Calculated properties

Task: estimate the r2SCAN+U and HSE06 result for Mn1 O5 Se2 (space group Pbcn, #60).
Answer: electronic permittivity 3.49, ionic permittivity 5.71, refractive index 1.87, birefringence 0.061, reflectance below the gap 0.092 and electronic polarisability 12.5 Å³ per formula unit

Q: What does HSE06 give for Al2 Se1 Te3 Zn1 (space group P1, #1)?
A: The electronic permittivity is 6.81, the refractive index is 2.61, the birefringence is 0.040, the reflectance below the gap is 0.199 and the electronic polarisability is 31.7 Å³ per formula unit.

Task: estimate the r2SCAN+U and HSE06 result for Ca2 Co1 O6 Sb1 (space group P21/c, #14).
Answer: electronic permittivity 4.55, ionic permittivity 15.3, refractive index 2.13, birefringence 0.085, reflectance below the gap 0.131 and electronic polarisability 15.0 Å³ per formula unit

Q: What does r²SCAN give for Ag2 La2 O2 S1 Te1 (space group P4mm, #99)?
A: The electronic permittivity is 6.87, the ionic permittivity is 15.8, the refractive index is 2.62, the birefringence is 0.077, the reflectance below the gap is 0.200 and the electronic polarisability is 26.0 Å³ per formula unit.

Task: estimate the HSE06 result for Na1 Nd1 O2 (space group I41/amd, #141).
Answer: electronic permittivity 3.46, refractive index 1.86, birefringence 0.012, reflectance below the gap 0.091 and electronic polarisability 6.65 Å³ per formula unit

Q: What does HSE06 give for magnesium pyrovanadate (space group C2/c, #15)?
A: The electronic permittivity is 3.22, the refractive index is 1.79, the birefringence is 0.065, the reflectance below the gap is 0.081 and the electronic polarisability is 14.9 Å³ per formula unit.

Q: What does r²SCAN give for iron diboride (space group Pnma, #62)?
A: The electronic permittivity is 30.4, the ionic permittivity is 20.9, the refractive index is 5.51, the birefringence is 0.652, the reflectance below the gap is 0.480 and the electronic polarisability is 4.60 Å³ per formula unit.

Task: estimate the r2SCAN+U and HSE06 result for dwornikite (NiSO4·H2O).
Answer: electronic permittivity 2.72, ionic permittivity 3.22, refractive index 1.65, birefringence 0.078, reflectance below the gap 0.060 and electronic polarisability 7.48 Å³ per formula unit

Q: What does r2SCAN and r2SCAN+rVV10 give for C18H6Ca3O12 (space group R-3, #148)?
A: The electronic permittivity is 2.90, the ionic permittivity is 2.20, the refractive index is 1.70, the birefringence is 0.357, the reflectance below the gap is 0.068 and the electronic polarisability is 40.6 Å³ per formula unit.

Q: What does HSE06 give for Al1 Ga1 Se1 Te3 Zn1 (space group P1, #1)?
A: The electronic permittivity is 7.40, the refractive index is 2.72, the birefringence is 0.066, the reflectance below the gap is 0.214 and the electronic polarisability is 32.6 Å³ per formula unit.

Q: What does HSE06 give for Na1 Nd2 O6 Ru1 (space group P21/c, #14)?
A: The electronic permittivity is 4.69, the refractive index is 2.17, the birefringence is 0.067, the reflectance below the gap is 0.136 and the electronic polarisability is 17.0 Å³ per formula unit.

Q: What does r2SCAN and r2SCAN+rVV10 give for Cd4 Mg1 Te5 (space group R3m, #160)?
A: The electronic permittivity is 6.89, the ionic permittivity is 2.81, the refractive index is 2.63, the birefringence is 0.029, the reflectance below the gap is 0.201 and the electronic polarisability is 54.4 Å³ per formula unit.

Task: estimate the HSE06 result for β-beryllium hydroxide.
Answer: electronic permittivity 2.36, refractive index 1.53, birefringence 0.015, reflectance below the gap 0.045 and electronic polarisability 2.70 Å³ per formula unit
Experimentally, it has a refractive index of 1.544 (behoite (β), mean or single listed index).

Q: What does HSE06 give for gallium selenide (space group C2/m, #12)?
A: The electronic permittivity is 6.72, the refractive index is 2.59, the birefringence is 0.338, the reflectance below the gap is 0.197 and the electronic polarisability is 7.73 Å³ per formula unit.
In experiments on GaSe (hexagonal, P-6m2), the size of the birefringence is 0.34 (approximate). In experiments on GaSe (phase not stated), the electronic permittivity is 7 (single crystal, optical dielectric constant) and the refractive index is 2.75 (single crystal, at 1547 nm).

Task: estimate the HSE06 result for C7H7MgNO6 (space group C2/c, #15).
Answer: electronic permittivity 2.65, refractive index 1.63, birefringence 0.274, reflectance below the gap 0.057 and electronic polarisability 17.0 Å³ per formula unit

Q: What does r2SCAN+U give for Ca2 O8 W3 (space group Cm, #8)?
A: The electronic permittivity is 5.55, the ionic permittivity is 7.64, the refractive index is 2.36, the birefringence is 0.673, the reflectance below the gap is 0.163 and the electronic polarisability is 23.6 Å³ per formula unit.

Task: estimate the HSE06 result for Cl6 Fe1 K3 Na1 (space group C2/c, #15).
Answer: electronic permittivity 2.57, refractive index 1.60, birefringence 0.005, reflectance below the gap 0.054 and electronic polarisability 22.9 Å³ per formula unit
Experimentally, Cl6 Fe1 K3 Na1 (rinneite, R-3c) has a refractive index of 1.589 (at 589 nm) and a size of the birefringence of 0.001 (single crystal, at 589 nm).

Task: estimate the r²SCAN result for Ba2Zn3F10 (space group C2/m) (remark: has imaginary modes).
Answer: electronic permittivity 2.46, refractive index 1.57, birefringence 0.012, reflectance below the gap 0.049, electronic polarisability 16.0 Å³ per formula unit and highest polar longitudinal frequency 505 cm-1

Q: What does HSE06 give for Ga1 Ge1 H1 Sr1 (space group P3m1, #156)?
A: The electronic permittivity is 12.7, the refractive index is 3.57, the birefringence is 0.644, the reflectance below the gap is 0.316 and the electronic polarisability is 14.6 Å³ per formula unit.

Task: estimate the HSE06 result for Aurivillius-phase Bi2W2O9 (space group Pbcn, #60).
Answer: electronic permittivity 5.24, refractive index 2.29, birefringence 0.102, reflectance below the gap 0.153 and electronic polarisability 24.7 Å³ per formula unit

Q: What does HSE06 give for monoclinic sodium manganese dioxide?
A: The electronic permittivity is 3.88, the refractive index is 1.97, the birefringence is 0.524, the reflectance below the gap is 0.106 and the electronic polarisability is 5.04 Å³ per formula unit.

Q: What does HSE06 give for Al1 F5 Mn1 (space group C2/c, #15)?
A: The electronic permittivity is 2.04, the refractive index is 1.43, the birefringence is 0.010, the reflectance below the gap is 0.031 and the electronic polarisability is 5.16 Å³ per formula unit.

Task: estimate the HSE06 result for Ga2 S4 Te1 (space group I4/m, #87).
Answer: electronic permittivity 7.02, refractive index 2.65, birefringence 0.431, reflectance below the gap 0.204 and electronic polarisability 25.7 Å³ per formula unit

Task: estimate the PBEsol+U result for Ba2 Ca1 O6 Re1 (space group P-1, #2).
Answer: electronic permittivity 11.4, ionic permittivity 18.0, refractive index 3.38, birefringence 0.613, reflectance below the gap 0.295 and electronic polarisability 26.7 Å³ per formula unit